DFT results

| Crystal | Symmetry | Functional | Result |
|---|---|---|---|
| Pd3AuSb6Te2 | R-3 | r2SCAN meta-GGA | electronic DOS at the Fermi energy 0.46 per eV per atom |
| RbNaZnBr4 | P21/m | r²SCAN+SOC | valence-band spin splitting Δ<sub>v</sub> 0.00 meV; spin-splitting coefficient α<sub>VB</sub> 0.00 eV Å; spin splitting of the conduction band 0.00 meV; spin-splitting strength α in the conduction band 0.00 eV Å |
| Zn<sub>3</sub>In<sub>3</sub>Ga<sub>8</sub> | Immm | r2SCAN meta-GGA | plasma frequency 6.89 eV; RMS Fermi velocity 9.70 ×10⁵ m/s; resistivity–mean free path product (ρλ) 10.9 ×10⁻¹⁶ Ω m²; minimum plasma frequency 6.28 eV; ω<sub>p</sub>,max 7.90 eV; ρλ along the most favorable axis 8.90 ×10⁻¹⁶ Ω m² |
| C14H14BrNO5 | P21 | r²SCAN+rVV10 | number of 2p electrons per nitrogen atom in filled states 1.9; occupied N 2p band centre relative to the VBM -7.70 eV; number of 4p electrons per bromine atom in filled states 5.0; occupied Br 4p band centre relative to the VBM -2.03 eV |
| Na<sub>2</sub>CuCrF<sub>7</sub> | Pnma | r²SCAN+U | volume per atom 12.4 Å³/atom |
| Ba<sub>6</sub>SbPo<sub>2</sub>I<sub>3</sub> | C2/m | r²SCAN+rVV10 | electric field gradient V<sub>zz</sub> at Sb 3.09 ×10²¹ V/m²; antimony electric field gradient (EFG) asymmetry parameter 0.07; absolute value of the nuclear quadrupole coupling constant of antimony 40.5 MHz; highest pure quadrupole resonance frequency of antimony 12.1 MHz; electric field gradient V<sub>zz</sub> at Po 7.86 ×10²¹ V/m²; polonium electric field gradient (EFG) asymmetry parameter 0.02 |
| CoPd<sub>12</sub>Pt<sub>3</sub> | P4/mmm | r2SCAN meta-GGA | N(E<sub>F</sub>) including spin-orbit coupling 1.25 per eV per atom |
| tin ditelluride (SnTe<sub>2</sub>) | P2<sub>1</sub>/m | r²SCAN+rVV10 | ΔH<sub>f</sub> -0.15 eV per atom |